formula; space group; case; theory; remark; result
Ca3MnN3; Cmcm, #63; C_N (5-fold site), 1/12 substitution; r²SCAN+rVV10; -; "total spin moment per cell 1 μB; largest local spin magnetic moment μ_spin 1.656 μB"
SnZnO2; P-1, #2; V_Sn^{0} (4-fold site), vs. pure elements, 32 atoms/cell; LDA; doubtful: it includes the strain energy of another functional's geometry; ΔE_f 2.52 eV
V3C2Si; P6_3/mmc, #194; Al_Si, 1/8 substitution; r²SCAN+SOC; -; substitution energy E_sub -0.26 eV
Mo3B4; Immm, #71; -; HSE12s; -; DOS near E_F (about ±0.4 eV) 0.347 states/eV per atom
Ti5TaAl6; Cmmm, #65; Al_Ti^{0} (next to 8 Al, 1 Ta and 3 Ti), 36 atoms/cell; optB88-vdW; -; DOS near E_F (about ±0.4 eV) 0.735 states/eV per atom
Ta4VNi; Amm2, #38; -; r²SCAN; -; "density 14.38 g/cm3; mean nearest-neighbour distance 2.671 angstrom; lattice constant a 3.232 angstrom; unit-cell edge length b 4.562 angstrom; cell parameter along the c axis 13.05 angstrom; average distance d_avg from V to the 8 nearest atoms 2.735 angstrom"
ZrPd2Cu(100); Pmmn, #59; thickness t = 6.8 Å; HISS+SOC; -; DOS near E_F (about ±0.2 eV) 0.237 states/eV per atom
Ni3CuAl3(11-20); R3m, #160; thickness t = 6.7 Å; EAM (force field); -; E_surf 1.42 J m-2
ordered In0.375Ga0.125Al0.5As; Pm, #6; -; GW (G₀W₀@r²SCAN); -; calculated energy gap 1.50 eV
Mo2Co3RhCu2; C222, #21; -; r²SCAN+rVV10; -; "DOS near E_F (about ±0.4 eV) 0.659 states/eV per atom; ΔH_mix relative to MoRh2Cu (I4/mmm) and MoCo2Cu (I4/mmm) 22.02 meV atom⁻¹"
Rh2NiGe(110); Fm-3m, #225; thickness t = 4.2 Å; SOGGA; doubtful; spin polarization around the Fermi energy -54.73 %
Pt5Ni7; C2/m, #12; -; HSE; -; magnetization M 0.71 Bohr magnetons per atom
Cs2ThI6; P-3m1; (0001) surface, 6.8 Å film; r²SCAN; -; ionization potential 6.25 eV
TaNiSi; P-62m, #189; -; HISS; -; DOS near E_F (about ±0.2 eV) 0.389 states/eV per atom
BaTlAs; P3m1; (11-20) surface, 11.5 Å film; MGGAC; -; calculated minimum direct band gap 1.172 eV
ordered Mg2Si0.5Ge0.5O4; P3m1, #156; -; GGA-PBEsol; -; m_e* 0.41 m0